Calculated properties

formula & space group & case & method & remark & result \\
\hline
La2Rh2In & C2/c, #15 & compare: mixture & LDA against the same mixture relaxed again & - & energy above the competing phase assemblage in the local-density approximation 23 meV/atom \\
FeCo6Al3 & P2_1/m, #11 & (10-2) facet & RPBE & on (10−2), C next to Co, O to Co and Fe & RPBE transition-state energy for CO2 dissociation 0.51 eV \\